Computed values

r2SCAN run on orthorhombic manganese chromium selenide (Mn3CrSe4) [Pmn2_1, #31] finished: crystal density = 4.45 g/cm³, energy above the convex hull of competing phases = 104 meV atom⁻¹, E_coh per atom = 3.70 eV/atom
r2SCAN run on Co2GaAl4 [Amm2] finished: crystal density = 5.19 g/cm³, energy above the convex hull of competing phases = 8 meV atom⁻¹, E_coh per atom = 4.18 eV/atom, DOS(E_F) = 0.12 per eV per atom